According to r2SCAN+rVV10, the MgGeAs2(100) (I-42d)/Ge(100) (Fd-3m) interface, coincidence cell 2 has an interface separation work (W_sep) of 1.45 J m-2, a minimum atom–atom separation across the interface of 2.46 Å and a potential energy step across the interfacial dipole layer of 0.22 eV.
At the r2SCAN+rVV10 level, the PdSi(111) (Pnma)/ZrO2(111) (Fm-3m) interface (remark: this method failed a lab check: work of separation) shows an interface separation energy of 1.27 J m-2.
At the r2SCAN+rVV10 level, the ThNi2(0001) (P6/mmm)/HfO2(100) (Pca21) interface (remark: this method failed a lab check: work of separation) shows an interface separation energy of 1.69 J m-2.
According to r2SCAN+rVV10, the CaO(100) (Fm-3m)/OsAl2(001) (I4/mmm) interface has an interface separation energy of 0.87 J m-2, a closest atomic contact across the interface of 1.97 Å and a dipole potential step across the interface of -2.98 eV.